MgPb₃S₃Se (space group P1, no. 1), V_Mg×, supercell of 32 atoms by HSE06 => calculated largest Eg near the Fermi energy 1.389 eV, calculated occupied-unoccupied gap 0.000 eV
Mg5Y (space group P4/mmm), (101) surface, 10.0 Å film by HISS => calculated Eg 0.00 eV
AgF₂H (space group R3̄m, no. 166), V_Ag×, supercell of 32 atoms by r2SCAN => average outward displacement of the defect's nearest neighbors 0.250 Å, maximum displacement of a host atom from its unrelaxed position 0.320 Å
Ag₅Cu₄ (space group P31m, no. 157) by r2SCAN+D3(BJ) => volume per atom 14.5 Å3/atom
ZrNi₄In (space group F4̄3m, no. 216), Co_Ni, substituted fraction x = 1/16 by r2SCAN+rVV10 => ΔE_sub 0.52 eV
Y₄ZrSi₃ (space group P3̄1m, no. 162), Nb_Zr, substituted fraction x = 1/4 by r2SCAN => a-axis lattice constant 8.323 Å, c-axis lattice parameter 6.185 Å, ⟨dNN⟩ (dopant site, 8-fold coordination) 2.869 Å, volume change per atom -1.128 %
Ge₆S₃SeTe₂ (space group P1, no. 1), Bi_Te (site 1 of 2), substituted fraction x = 1/4 by OFR2 (remark: doubtful: it includes the strain energy of another functional's geometry) => ΔE_sub 0.91 eV
ScAuZnIn (space group F-43m), Cu substituting for Zn, 1 in 8 by HSE06 => near-Fermi-level density of states (DOS, window half-width ≈ 0.4 eV) 0.249 states/eV per atom
Sr2RuAlO6 (space group Fm-3m) by revTPSS (remark: not the ground state; doubtful: the moment doesn't fit the electron count, so bands are partly filled on this k-mesh) => calculated occupied-unoccupied gap 0.000 eV
CaMnAsH (space group P4/nmm, no. 129) by PBEsol => near-Fermi-level density of states (DOS, window half-width ≈ 0.2 eV) 0.369 states/eV per atom, spin polarization near EF -28.43 %, shear modulus (VRH average) 50.32 GPa, Young's modulus (Voigt–Reuss–Hill average) 122.8 GPa, C11 147.6 GPa, C12 63.41 GPa
ZrAuAl2 (space group P4/mmm), neutral Al-on-Au antisite, 32-atom cell by r2SCAN+D3(BJ)+SOC => near-Fermi-level density of states (DOS, window half-width ≈ 0.4 eV) 0.344 states/eV per atom
Si5C7 (space group Pm), neutral C vacancy (site 5 of 7), 24-atom cell, Si-rich by HSE06 (remark: doubtful: it includes the strain energy of another functional's geometry) => defect formation enthalpy ΔHf 2.45 eV
HfTi₂Te₆, V_Ti× in a sheet, 36-atom supercell, referenced to the pure elements by PET-OMat-S (machine-learned potential) => defect formation enthalpy ΔHf 3.56 eV
Mg3V2O8 (space group Cmce), Se substituting for Mg (site 2 of 2), 1 in 6 by LDA+U (remark: doubtful) => calculated largest Eg near the Fermi energy 1.482 eV [experimental value: undoped Mg3V2O8 (Cmce): optical gap 3.85 eV (fundamental absorption boundary, optical absorption)]
Au₂SnS₂Te (space group Cmc2₁, no. 36) by PET-OMAD-S+D3(BJ) (machine-learned potential) (remark: doubtful: it relaxed to a cell whose proportions differ from the given one's by over 8%) => bulk modulus 34 GPa
BaCuO₄ (space group P1̄, no. 2) by WC => volume per atom 14.1 Å3/atom
Cs₂Pb₂STe₂ (space group C2/m, no. 12), Pb_S×, 28-atom supercell, referenced to the pure elements by PET-OMat-S (machine-learned potential) => defect formation enthalpy ΔHf 3.20 eV
Sc₂ZrCo₃ (space group P4/mmm, no. 123) by PBEsol => ΔHf -0.36 eV per atom
SrCaMg4O6 (space group C2/m) by r2SCAN => density ρ 3.765 g/cm³, mean nearest-neighbour (NN) spacing 2.101 Å, a-axis lattice constant 5.260 Å, unit-cell parameter b 10.49 Å, c-axis lattice parameter 5.260 Å, β (conventional cell) 102.9 deg
TaMoS₃Se (space group Cm, no. 8), 2D sheet, 3 ML by r2SCAN => calculated Eg 0.00 eV
KAgRuCl₆ (space group P312, no. 149) by HSE06 (remark: doubtful) => calculated largest Eg near the Fermi energy 1.449 eV
Mg₃Pb₅S₈ (space group Amm2, no. 38), V_Pb× (site 2 of 4), 32-atom supercell, referenced to the pure elements by PET-OMAD-S (machine-learned potential) => defect formation enthalpy ΔHf 1.60 eV
Ge5Si (space group R32), C substituting for Si, 1 in 8 by LDA (remark: doubtful: it includes the strain energy of another functional's geometry) => ΔE_sub 2.00 eV
MgYPd₂ (space group P4/mmm, no. 123), V_Y×, supercell of 32 atoms by r2SCAN => near-Fermi-level density of states (DOS, window half-width ≈ 0.4 eV) 0.412 states/eV per atom